Calculated properties

[optB86b-vdW] orthorhombic ordered Y2Se0.5S0.5Te2 (Imm2, no. 44): ΔH_mix relative to Y2SeTe2 (P-6m2) and Y2STe2 (P-6m2) = -1.763 meV atom⁻¹